First-principles data

At the transition-state theory on r2SCAN+rVV10 level, a single Si adatom on bare CoSi2(111), ending in a Si-Co-Si trilayer (remark: this method missed its lab check on barriers) shows a per-path rate constant for hopping in the lowest-barrier direction at 25 °C of 0.044 s⁻¹, a per-path rate constant for hopping in the lowest-barrier direction at 100 °C of 32 s⁻¹, a per-path rate constant for hopping in the lowest-barrier direction at 250 °C of 59000 s⁻¹ and a per-path rate constant for hopping in the lowest-barrier direction at 400 °C of 3.8e+06 s⁻¹. According to transition-state theory on r2SCAN+rVV10, a single Cu adatom on W(110) with Pd in a quarter of its top layer (remark: not checked against measurements; the added element's arrangement is assumed) has a per-path rate constant for hopping in the lowest-barrier direction at 25 °C of 36000 s⁻¹, a per-path rate constant for hopping in the lowest-barrier direction at 100 °C of 1.3e+06 s⁻¹, a per-path rate constant for hopping in the lowest-barrier direction at 250 °C of 7.3e+07 s⁻¹ and a per-path rate constant for hopping in the lowest-barrier direction at 400 °C of 7e+08 s⁻¹. At the transition-state theory on PBEsol with r2SCAN+rVV10's prefactor level, a single Ru adatom on Mo(110) with Pb in a quarter of its top layer (remark: not checked against measurements; the adatom is metastable, as it's lower once it enters or rearranges the surface; the added element's arrangement is assumed) shows a per-path rate constant for hopping in the lowest-barrier direction at 25 °C of 2.7e-11 s⁻¹, a per-path rate constant for hopping in the lowest-barrier direction at 100 °C of 9.6e-07 s⁻¹, a per-path rate constant for hopping in the lowest-barrier direction at 250 °C of 0.15 s⁻¹ and a per-path rate constant for hopping in the lowest-barrier direction at 400 °C of 110 s⁻¹. At the transition-state theory on RPBE with r2SCAN+rVV10's prefactor level, a single Ru adatom on Ru(0001) with Ta in a quarter of its top layer (remark: not checked against measurements; functionals disagree on its spin; the added element's arrangement is assumed) shows a per-path rate constant for hopping in the lowest-barrier direction at 25 °C of 31000 s⁻¹, a per-path rate constant for hopping in the lowest-barrier direction at 100 °C of 1.2e+06 s⁻¹, a per-path rate constant for hopping in the lowest-barrier direction at 250 °C of 7.9e+07 s⁻¹ and a per-path rate constant for hopping in the lowest-barrier direction at 400 °C of 8e+08 s⁻¹. At the transition-state theory on RPBE level, a Mo monomer on Ta(100) (remark: the same calculation in r2SCAN+rVV10 missed its lab check on barriers; the prefactor is assumed, and may be tenfold off) shows a per-path rate constant for hopping in the lowest-barrier direction at 25 °C of 2.8e-11 s⁻¹, a per-path rate constant for hopping in the lowest-barrier direction at 100 °C of 1.7e-06 s⁻¹, a per-path rate constant for hopping in the lowest-barrier direction at 250 °C of 0.54 s⁻¹ and a per-path rate constant for hopping in the lowest-barrier direction at 400 °C of 640 s⁻¹. At the transition-state theory on PBEsol level, a single Rh adatom on Rh(111) with Co in a quarter of its top layer (remark: not checked against measurements; the program warned about an electronic state; the added element's arrangement is assumed) shows a per-path rate constant for hopping in the lowest-barrier direction at 25 °C of 38000 s⁻¹, a per-path rate constant for hopping in the lowest-barrier direction at 100 °C of 1.4e+06 s⁻¹, a per-path rate constant for hopping in the lowest-barrier direction at 250 °C of 8.5e+07 s⁻¹ and a per-path rate constant for hopping in the lowest-barrier direction at 400 °C of 8.2e+08 s⁻¹. At the transition-state theory on r2SCAN+rVV10 level, a Hf monomer on Cu(100) (remark: this method missed its lab check on barriers) shows a per-path rate constant for hopping in the lowest-barrier direction at 25 °C of 570 s⁻¹, a per-path rate constant for hopping in the lowest-barrier direction at 100 °C of 46000 s⁻¹, a per-path rate constant for hopping in the lowest-barrier direction at 250 °C of 7e+06 s⁻¹ and a per-path rate constant for hopping in the lowest-barrier direction at 400 °C of 1.1e+08 s⁻¹. At the transition-state theory on r2SCAN+rVV10 level, a lone ruthenium atom on cobalt (0001) carrying 25% of a monolayer of oxygen (remark: not checked against measurements; functionals disagree on its spin; the added element's arrangement is assumed; the prefactor is assumed, and may be tenfold off) shows a per-path rate constant for hopping in the lowest-barrier direction at 25 °C of 1e+06 s⁻¹, a per-path rate constant for hopping in the lowest-barrier direction at 100 °C of 2.9e+07 s⁻¹, a per-path rate constant for hopping in the lowest-barrier direction at 250 °C of 1.5e+09 s⁻¹ and a per-path rate constant for hopping in the lowest-barrier direction at 400 °C of 1.4e+10 s⁻¹. At the transition-state theory on r2SCAN+rVV10 level, a single Ru adatom on one layer of pseudomorphic Pt on Ir(111) (remark: not checked against measurements; the added element's arrangement is assumed; only a scale, as the barrier is under 3 kT) shows a per-path rate constant for hopping in the lowest-barrier direction at 400 °C of 1.4e+11 s⁻¹. At the transition-state theory on rev-vdW-DF2 with r2SCAN+rVV10's prefactor level, a single adatom of Al on a one-layer-thick MoS2 sheet (remark: the same calculation in r2SCAN+rVV10 missed its lab check on barriers) shows a per-path rate constant for hopping in the lowest-barrier direction at 25 °C of 4.1e+09 s⁻¹, a per-path rate constant for hopping in the lowest-barrier direction at 100 °C of 1.7e+10 s⁻¹, a per-path rate constant for hopping in the lowest-barrier direction at 250 °C of 9.1e+10 s⁻¹ and a per-path rate constant for hopping in the lowest-barrier direction at 400 °C of 2.3e+11 s⁻¹. According to transition-state theory on HSE06//r2SCAN+rVV10 with r2SCAN+rVV10's prefactor, one ruthenium atom adsorbed on the bare (0001) face of β-phase Si3N4 (remark: the same calculation in r2SCAN+rVV10 missed its lab check on barriers; assumes that the spin changes freely along the path; the surface is metastable, as it has a lower form) has a per-path rate constant for hopping in the lowest-barrier direction at 25 °C of 9.2e-28 s⁻¹, a per-path rate constant for hopping in the lowest-barrier direction at 100 °C of 8.5e-20 s⁻¹, a per-path rate constant for hopping in the lowest-barrier direction at 250 °C of 1e-10 s⁻¹ and a per-path rate constant for hopping in the lowest-barrier direction at 400 °C of 1.1e-05 s⁻¹. According to transition-state theory on rev-vdW-DF2 with r2SCAN+rVV10's prefactor, one rhodium atom adsorbed on a graphene sheet (remark: the same calculation in r2SCAN+rVV10 missed its lab check on barriers) has a per-path rate constant for hopping in the lowest-barrier direction at 25 °C of 2.5e+08 s⁻¹, a per-path rate constant for hopping in the lowest-barrier direction at 100 °C of 1.5e+09 s⁻¹, a per-path rate constant for hopping in the lowest-barrier direction at 250 °C of 1.1e+10 s⁻¹ and a per-path rate constant for hopping in the lowest-barrier direction at 400 °C of 3.4e+10 s⁻¹.